DFT results

The Sc_{Al}-Sc_{Al} complex in AlN (aluminum nitride) (in its lowest form at each charge) was studied in DD-r2SCAN (remark: not checked against measurements), where its lowest of the three principal elastic dipole components, charge -1, Fermi level pinned to the VBM (positive = lattice dilation) equals 14.5 eV, its P_2 (principal elastic dipole components ordered P_1 ≤ P_2 ≤ P_3, positive = expansive), q = -1, E_F = E_VBM equals 26.5 eV and its maximum principal elastic dipole, charge -1, E_F − E_VBM = 0 (positive for expansion) equals 29.4 eV. The Al_{Si}-C_{i} complex in 4H-silicon carbide (in its lowest form at each charge) was studied in DD-r2SCAN (remark: not checked against measurements), where its lowest principal elastic dipole moment at charge 0 (positive sign: defect expands the lattice) equals 12.1 eV, its middle principal value of the elastic dipole tensor P_ij at q = 0 (positive = expands the crystal) equals 14.9 eV and its largest eigenvalue of the defect force-dipole tensor at charge 0 (positive when the defect expands the lattice) equals 34.8 eV. Within r²SCAN, the In_{Sn}-N_{O} complex in tetragonal rutile tin dioxide (in its lowest form at each charge) (remark: the supercell may bias an open shell's anisotropy; not checked against measurements) is found to have a lowest of the three principal elastic dipole components, charge +3, Fermi level pinned to the VBM (positive = lattice dilation) of 3.9 eV, a P_2 (principal elastic dipole components ordered P_1 ≤ P_2 ≤ P_3, positive = expansive), q = +3, E_F = E_VBM of 17.5 eV and a maximum principal elastic dipole, charge +3, E_F − E_VBM = 0 (positive for expansion) of 21.2 eV. The Ta_{Zr}-V_{O} complex in monoclinic zirconia (in its lowest form at each charge) was studied in HSE06 (remark: not checked against measurements), where its lowest of the three principal elastic dipole components, charge +1, Fermi level pinned to the VBM (positive = lattice dilation) equals -8.1 eV, its P_2 (principal elastic dipole components ordered P_1 ≤ P_2 ≤ P_3, positive = expansive), q = +1, E_F = E_VBM equals -6.1 eV and its maximum principal elastic dipole, charge +1, E_F − E_VBM = 0 (positive for expansion) equals -3.3 eV. The N_{O}-N_{O} complex in bixbyite yttrium oxide (in its lowest form at each charge) was studied in DD-r2SCAN (remark: the supercell may bias an open shell's anisotropy; not checked against measurements), where its lowest of the three principal elastic dipole components, charge +3, Fermi level pinned to the VBM (positive = lattice dilation) equals 7.0 eV, its P_2 (principal elastic dipole components ordered P_1 ≤ P_2 ≤ P_3, positive = expansive), q = +3, E_F = E_VBM equals 12.4 eV and its maximum principal elastic dipole, charge +3, E_F − E_VBM = 0 (positive for expansion) equals 15.9 eV. Within DD-r2SCAN, Mn on Ga's site next to interstitial N in wurtzite GaN (P63mc) (in its lowest form at each charge) (remark: not checked against measurements) is found to have a lowest principal elastic dipole moment at charge 0 (positive sign: defect expands the lattice) of 12.0 eV, a middle principal value of the elastic dipole tensor P_ij at q = 0 (positive = expands the crystal) of 12.4 eV and a largest eigenvalue of the defect force-dipole tensor at charge 0 (positive when the defect expands the lattice) of 23.3 eV. Within HSE06, the Mg_{In}-Sn_{In} complex in c-indium oxide (in its lowest form at each charge) (remark: the supercell may bias an open shell's anisotropy; not checked against measurements) is found to have a lowest of the three principal elastic dipole components, charge +1, Fermi level pinned to the VBM (positive = lattice dilation) of -9.5 eV, a P_2 (principal elastic dipole components ordered P_1 ≤ P_2 ≤ P_3, positive = expansive), q = +1, E_F = E_VBM of -5.9 eV and a maximum principal elastic dipole, charge +1, E_F − E_VBM = 0 (positive for expansion) of -3.2 eV. Within DD-r2SCAN, C on N's site next to C on N's site in BN (F-43m) (in its lowest form at each charge) (remark: not checked against measurements) is found to have a lowest of the three principal elastic dipole components, charge -1, Fermi level pinned to the VBM (positive = lattice dilation) of 2.3 eV, a P_2 (principal elastic dipole components ordered P_1 ≤ P_2 ≤ P_3, positive = expansive), q = -1, E_F = E_VBM of 12.7 eV and a maximum principal elastic dipole, charge -1, E_F − E_VBM = 0 (positive for expansion) of 15.7 eV. Within r²SCAN, the Si_{Al}-Zn_{Al} complex in alpha-alumina (in its lowest form at each charge) (remark: the pair may not be bound; not checked against measurements) is found to have a lowest of the three principal elastic dipole components, charge -2, Fermi level pinned to the VBM (positive = lattice dilation) of 8.2 eV, a P_2 (principal elastic dipole components ordered P_1 ≤ P_2 ≤ P_3, positive = expansive), q = -2, E_F = E_VBM of 30.4 eV and a maximum principal elastic dipole, charge -2, E_F − E_VBM = 0 (positive for expansion) of 34.0 eV. Within DD-r2SCAN, the Si_{La}-Sr_{La} complex in A-lanthanum oxide (in its lowest form at each charge) (remark: not checked against measurements) is found to have a lowest of the three principal elastic dipole components, charge -2, Fermi level pinned to the VBM (positive = lattice dilation) of 1.8 eV, a P_2 (principal elastic dipole components ordered P_1 ≤ P_2 ≤ P_3, positive = expansive), q = -2, E_F = E_VBM of 5.5 eV and a maximum principal elastic dipole, charge -2, E_F − E_VBM = 0 (positive for expansion) of 11.5 eV. Within r²SCAN, the Mg_{Hf}-Li_{i} complex in baddeleyite-type hafnium oxide (in its lowest form at each charge) (remark: not checked against measurements) is found to have a lowest of the three principal elastic dipole components, charge -1, Fermi level pinned to the VBM (positive = lattice dilation) of -3.4 eV, a P_2 (principal elastic dipole components ordered P_1 ≤ P_2 ≤ P_3, positive = expansive), q = -1, E_F = E_VBM of 1.1 eV and a maximum principal elastic dipole, charge -1, E_F − E_VBM = 0 (positive for expansion) of 7.2 eV. Within r²SCAN, Au on Zn's site in wurtzite ZnO (P63mc) (in its lowest form at each charge) (remark: not checked against measurements) is found to have a lowest principal elastic dipole moment at charge 0 (positive sign: defect expands the lattice) of 4.3 eV, a middle principal value of the elastic dipole tensor P_ij at q = 0 (positive = expands the crystal) of 5.4 eV and a largest eigenvalue of the defect force-dipole tensor at charge 0 (positive when the defect expands the lattice) of 9.8 eV. Interstitial F in rock-salt TaC (Fm-3m) (in the lowest form on its migration path) was studied in RPBE (remark: not checked against measurements), where its lowest principal elastic dipole moment (positive sign: defect expands the lattice) equals 16.3 eV, its second-largest principal component of the elastic dipole tensor (positive if the defect expands the lattice) equals 28.8 eV and its largest principal value of the elastic dipole tensor (positive for lattice expansion) equals 36.6 eV. Within DD-r2SCAN, Ta_{Ga} in GaP (gallium phosphide) (in its lowest form at each charge) (remark: the spin is unsure; not checked against measurements) is found to have a lowest of the three principal elastic dipole components, charge -1, Fermi level pinned to the VBM (positive = lattice dilation) of 2.6 eV, a P_2 (principal elastic dipole components ordered P_1 ≤ P_2 ≤ P_3, positive = expansive), q = -1, E_F = E_VBM of 2.6 eV and a maximum principal elastic dipole, charge -1, E_F − E_VBM = 0 (positive for expansion) of 5.2 eV. Within r²SCAN, Ti_{i} in quartz-type germanium dioxide (in the lowest form on its migration path) (remark: a rival form or path lies close; not checked against measurements) is found to have a lowest of the three principal elastic dipole components, charge +4, Fermi level pinned to the VBM (positive = lattice dilation) of -8.8 eV, a P_2 (principal elastic dipole components ordered P_1 ≤ P_2 ≤ P_3, positive = expansive), q = +4, E_F = E_VBM of -5.4 eV and a maximum principal elastic dipole, charge +4, E_F − E_VBM = 0 (positive for expansion) of 1.0 eV. The Si_{In}-V_{P} complex in InP (indium phosphide) (in its lowest form at each charge) was studied in HSE06, where its lowest principal elastic dipole moment at charge 0 (positive sign: defect expands the lattice) equals -20.0 eV, its middle principal value of the elastic dipole tensor P_ij at q = 0 (positive = expands the crystal) equals -12.4 eV and its largest eigenvalue of the defect force-dipole tensor at charge 0 (positive when the defect expands the lattice) equals -1.5 eV.